Simulation summary

DFT (r2SCAN) gives CaMg2Ag4 [I4/mmm] an a-axis length of 7.103 Å, a unit cell dimension c of 5.625 Å, a mass density of 6.087 g/cm^3, a mean NN distance of 2.832 Å and a Ca–neighbour distance averaged over the 20 closest atoms of 3.512 Å.

DFT (r2SCAN) gives F substituting for O (site 8 of 8) in HfNbTi2O8 [Pmm2] (1 in 16) an a-axis length of 3.901 Å, a lattice parameter b of 3.927 Å, a unit cell dimension c of 9.722 Å, a ⟨d_NN⟩ (dopant site, 3-fold coordination) of 2.161 Å and a change in average atomic volume of -0.424 %.

DFT (r2SCAN) gives a silver dopant on a palladium site (Ag_Pd) in PdCuZn2 [P4/mmm] (1 in every 8 substituted) an a-axis length of 3.863 Å, a unit cell dimension c of 3.588 Å, a ⟨d_NN⟩ (dopant site, 12-fold coordination) of 2.694 Å and a change in average atomic volume of 0.771 %.

DFT (r2SCAN) predicts that Bi substituting for Ti (site 2 of 3) in Ti2CrN3 [C2/m] (8.33% Bi) (remark: doubtful) has an a-axis length of 13.07 Å, a lattice parameter b of 3.036 Å, a unit cell dimension c of 6.002 Å, a ⟨d_NN⟩ (dopant site, 6-fold coordination) of 2.282 Å and a change in average atomic volume of 4.435 %.

DFT (PBEsol) gives HgZn5Te6 [R3] an a-axis length of 7.496 Å and a unit cell dimension c of 21.37 Å.

hybrid DFT (HSE06) gives an arsenic dopant on an oxygen site (As_O) (site 1 of 3) in NaH3N2C2O3 [P21/m] (1 in every 12 substituted) an a-axis length of 5.210 Å, a lattice parameter b of 6.841 Å, a unit cell dimension c of 7.379 Å, an average distance from the dopant site to its nearest neighbor of 1.882 Å and a change in average atomic volume of 8.661 %.

DFT (r2SCAN) gives Se substituting for Te in Sc6RuTe2 [P31m] (1 in 6) an a-axis length of 7.679 Å, a unit cell dimension c of 3.844 Å, a ⟨d_NN⟩ (dopant site, 9-fold coordination) of 2.957 Å and a change in average atomic volume of -1.286 %.

DFT (r2SCAN) predicts that a nitrogen dopant on an oxygen site (N_O) (site 1 of 6) in potassium sodium niobate [Pm] (1 in every 24 substituted) has an a-axis length of 4.068 Å, a lattice parameter b of 3.958 Å, a unit cell dimension c of 7.945 Å, a ⟨d_NN⟩ (dopant site, 2-fold coordination) of 2.032 Å and a change in average atomic volume of 0.463 %.

DFT (r2SCAN) gives AgCd2GaSe4 [Cm] an a-axis length of 15.43 Å, a lattice parameter b of 4.194 Å and a unit cell dimension c of 7.412 Å.

DFT (PBEsol) predicts that SrAu2Ge2 [Fmmm] has an a-axis length of 6.390 Å, a lattice parameter b of 6.379 Å, a unit cell dimension c of 10.35 Å, a mass density of 9.865 g/cm^3, a mean NN distance of 2.737 Å and a Sr–neighbour distance averaged over the 16 closest atoms of 3.432 Å. When SrAu2Ge2 (ThCr2Si2 type, I4/mmm) is measured, the density is 9.89 g/cm³ (X-ray density, X-ray diffraction).

hybrid DFT (HSE06) predicts that P substituting for O (5-fold site) in BaO3 [Aea2] (4.17% P) has an a-axis length of 6.179 Å, a lattice parameter b of 6.948 Å, a unit cell dimension c of 6.505 Å, a ⟨d_NN⟩ (dopant site, 2-fold coordination) of 1.570 Å and a change in average atomic volume of 2.715 %.

DFT (r2SCAN) predicts that HfPdAgAl [F-43m] has an a-axis length of 6.466 Å.

r²SCAN+D3(BJ) predicts that a bromine dopant on a chlorine site (Br_Cl) in ThSe2Cl2 [C2/m] (1 in every 12 substituted) has an a-axis length of 6.962 Å, a lattice parameter b of 13.37 Å, a unit cell dimension c of 6.877 Å, a ⟨d_NN⟩ (dopant site, 2-fold coordination) of 2.942 Å and a change in average atomic volume of 0.940 %.

DFT (PBEsol) gives PuPt2Si2 [P4/nmm] (remark: not the ground state) an a-axis length of 4.179 Å, a unit cell dimension c of 9.782 Å, a mass density of 13.42 g/cm^3, a mean NN distance of 2.561 Å and a smallest interatomic separation of 2.377 Å.

DFT (r2SCAN) gives a sulfur dopant on a phosphorus site (S_P) (site 2 of 4) in a sheet of silicon diphosphide (1 in every 32 substituted) an a-axis length of 3.470 Å, a lattice parameter b of 10.18 Å, a vertical distance between the top and bottom atoms of 5.606 Å, a ⟨d_NN⟩ (dopant site, 3-fold coordination) of 2.263 Å and a per-atom area change ΔA/A_0 of -0.099 %.

DFT (r2SCAN) gives a niobium dopant on a zirconium site (Nb_Zr) (next to 6 Te) in a sheet of ordered ZrSe0.5Te1.5 (1 in every 12 substituted) an a-axis length of 7.849 Å, a vertical distance between the top and bottom atoms of 3.635 Å, a ⟨d_NN⟩ (dopant site, 6-fold coordination) of 2.842 Å and a per-atom area change ΔA/A_0 of -1.805 %.